| Formula | Space group | Theory | Energy of formation [eV/atom] | expt. |
|---|---|---|---|---|
| KNi5Ge3 | P4/mmm | r²SCAN | -0.2 | - |
| ScSiS3 | R-3 | r2SCAN+rVV10 | -1.4 | - |
| Tl3TaS4 | I-43m | r2SCAN+rVV10 | -0.8 | - |
| Ti3Pt25 | P2/m | r²SCAN | -0.4 | - |
| Bi3InS6 | P21/m | r2SCAN+rVV10 | -0.5 | - |
| Ca5Cu2Ga2As4S2 | P63mc | r2SCAN+rVV10 | -1.3 | - |
| Ge4As2Te7 | R3m | rev-vdW-DF2 | 0.0 | - |
| SrZrO3 | Pnma | r²SCAN | -3.6 | formation enthalpy -1778.2 kJ/mol (298 K) |
| Mg11Ga18S36 | P1 | r²SCAN | -1.1 | - |
| InAlF4 | Pnma | r²SCAN | -3.2 | - |
| Mg3BeGa5 | P321 | r²SCAN | -0.1 | - |
| TiMoAl2Si2 | P4/mmm | r²SCAN | -0.2 | - |
| Mg4Ti3O10 | C2 | r²SCAN | -3.2 | - |
| Hf2WC3 | Immm | r²SCAN | -0.7 | - |
| AgAlGeS4 | Pc | HSE | -0.7 | - |
| KHTe2O6F2 | P1 | r2SCAN+rVV10 | -1.5 | - |